Formula & Symmetry & Functional & Remark & Result \\
\hline
C$_{4}$Ca$_{2}$N$_{4}$SSe$_{3}$ & P1, #1 & MACE-MPA-0+D3(BJ) (machine-learned potential) & - & shear modulus (Hill average) 12.83 GPa; Young's modulus (Hill average) 33.49 GPa; highest zone-centre vibration of the computed cell 2050 cm⁻¹; Poisson's ratio (Hill average) 0.305; longitudinal speed of sound in a polycrystal 4.005 km/s; transverse speed of sound in a polycrystal 2.122 km/s \\
HfTiMoNi & F-43m & PET-OMat-S (machine-learned potential) & - & shear modulus (Hill average) 65.36 GPa; Young's modulus (Hill average) 172.5 GPa; elastic constant C11 260.0 GPa; elastic constant C12 109.5 GPa; elastic constant C44 59.48 GPa; Poisson's ratio (Hill average) 0.320 \\
CuLi$_{2}$S$_{4}$Sb & I-4, #82 & SevenNet-l3i5 (machine-learned potential) & - & shear modulus (Hill average) 14.31 GPa; Young's modulus (Hill average) 37.56 GPa; highest zone-centre vibration of the computed cell 357.0 cm⁻¹; energy of mixing from Cu3SbS4 and Li3SbS4 in the I-42m structure -4.609 meV/atom; Poisson's ratio (Hill average) 0.312; longitudinal speed of sound in a polycrystal 4.065 km/s \\
ordered Cd$_{0.8}$Hg$_{0.2}$Se & I-4, #82 & Stillinger-Weber (force field) & - & shear modulus (Hill average) 28.42 GPa; Young's modulus (Hill average) 72.37 GPa; elastic constant C11 87.10 GPa; elastic constant C12 34.35 GPa; elastic constant C13 37.97 GPa; elastic constant C33 83.52 GPa \\
Hg$_{2}$Mg$_{4}$SSe$_{4}$Te & Cm, #8 & PET-MAD-S 1.6 (machine-learned potential) & - & shear modulus (Hill average) 16.14 GPa; Young's modulus (Hill average) 43.31 GPa; Poisson's ratio (Hill average) 0.342; longitudinal speed of sound in a polycrystal 3.728 km/s; transverse speed of sound in a polycrystal 1.826 km/s; elastic Debye temperature 201.4 K \\
Mg2BeHg3Te6 & P3m1 & PBEsol & - & shear modulus (Hill average) 13.42 GPa; Young's modulus (Hill average) 36.34 GPa; elastic constant C11 59.81 GPa; elastic constant C12 31.80 GPa; elastic constant C13 29.31 GPa; elastic constant C33 73.64 GPa \\
AlLaPd$_{2}$ & R-3m, #166 & PET-OMAD-S (machine-learned potential) & - & shear modulus (Hill average) 20.63 GPa; Young's modulus (Hill average) 56.98 GPa; elastic constant C11 124.0 GPa; elastic constant C12 64.72 GPa; elastic constant C13 62.77 GPa; elastic constant C33 97.18 GPa \\
orthorhombic Cs2RbKH4 & No. 65 & HSE06 & - & shear modulus (Hill average) 7.97 GPa; Young's modulus (Hill average) 19.26 GPa; highest zone-centre vibration of the computed cell 778.0 cm⁻¹; energy of mixing from Rb3KH4 and Cs3KH4 in the Cmmm structure 11.82 meV/atom; Poisson's ratio (Hill average) 0.208; longitudinal speed of sound in a polycrystal 2.786 km/s \\
In3As2Sb & P31m & PET-OMat-S (machine-learned potential) & - & shear modulus (Hill average) 21.89 GPa; Young's modulus (Hill average) 55.75 GPa; elastic constant C11 72.53 GPa; elastic constant C12 30.48 GPa; elastic constant C13 18.94 GPa; elastic constant C33 87.48 GPa \\
AlB$_{3}$N$_{4}$ & P-43m, #215 & PET-OMAD-S (machine-learned potential) & - & shear modulus (Hill average) 228.1 GPa; Young's modulus (Hill average) 547.3 GPa; elastic constant C11 535.1 GPa; elastic constant C12 187.8 GPa; elastic constant C44 273.8 GPa; Poisson's ratio (Hill average) 0.200 \\
Au$_{2}$CuNi & Pmmm, #47 & MACE-MPA-0 (machine-learned potential) & - & shear modulus (Hill average) 39.50 GPa; Young's modulus (Hill average) 108.5 GPa; Poisson's ratio (Hill average) 0.373; longitudinal speed of sound in a polycrystal 3.671 km/s; transverse speed of sound in a polycrystal 1.649 km/s; elastic Debye temperature 225.8 K \\
Ti$_{4}$W & C2/m, #12 & EAM (force field) & - & shear modulus (Hill average) 50.83 GPa; Young's modulus (Hill average) 135.7 GPa; Poisson's ratio (Hill average) 0.335; longitudinal speed of sound in a polycrystal 5.352 km/s; transverse speed of sound in a polycrystal 2.669 km/s; elastic Debye temperature 343.6 K \\
NaNbO$_{4}$Rb$_{2}$ & I-42m, #121 & PBEsol & - & shear modulus (Hill average) 5.25 GPa; Young's modulus (Hill average) 14.97 GPa; elastic constant C11 35.57 GPa; elastic constant C12 25.92 GPa; elastic constant C13 29.34 GPa \\
AlTa$_{5}$ & Cmmm, #65 & SevenNet-l3i5 (machine-learned potential) & doubtful: it relaxed to a cell whose proportions differ from the given one's by over 8% & shear modulus (Hill average) 26.72 GPa; Young's modulus (Hill average) 76.57 GPa; Poisson's ratio (Hill average) 0.433; longitudinal speed of sound in a polycrystal 3.947 km/s; transverse speed of sound in a polycrystal 1.361 km/s; elastic Debye temperature 176.2 K \\
IrPtSi$_{2}$Zr$_{2}$ & Pmn2$_{1}$, #31 & PET-OMAD-S (machine-learned potential) & - & shear modulus (Hill average) 96.20 GPa; Young's modulus (Hill average) 246.1 GPa; Poisson's ratio (Hill average) 0.279; longitudinal speed of sound in a polycrystal 5.368 km/s; transverse speed of sound in a polycrystal 2.971 km/s; elastic Debye temperature 391.9 K \\
Cd3ZnHgSe4Te & Cm & MACE-MPA-0 (machine-learned potential) & - & shear modulus (Hill average) 14.58 GPa; Young's modulus (Hill average) 39.03 GPa; highest zone-centre vibration of the computed cell 188.8 cm⁻¹; energy of mixing from Cd3Hg2Se4Te and Cd3Zn2Se4Te in the Cm structure 5.556 meV/atom; Poisson's ratio (Hill average) 0.338; longitudinal speed of sound in a polycrystal 3.220 km/s \\